When ordered PbSe0.25Te0.75 [No. 65] is calculated with r²SCAN, the mean atomic volume is 33.5 Å3/atom. We ran r²SCAN on the (010) facet of SnSc5Te5 [No. 12] (8.7 Å film) and found that its work function φ is 3.84 eV.